Computed values

When CdAlPd2 (Fm-3m) is calculated with optB86b-vdW (remark: doubtful: it includes the strain energy of another functional's geometry), the ΔH$_{f}$ is -0.58 eV/atom.
When rhombohedral CuHgMn$_{2}$Zn$_{6}$Zr$_{2}$ (R3m) (2/2 superlattice) is calculated with SevenNet-l3i5 (machine-learned potential), the ΔH$_{f}$ is -0.08 eV/atom.